Within N12-SX, HfTi2Li3 (P4/mmm) is found to have a maximum local spin moment of 0.945 μ_B.

Within MS1, Cs2NiBr5 (I4mm) is found to have a maximum local spin moment of 0.943 μ_B.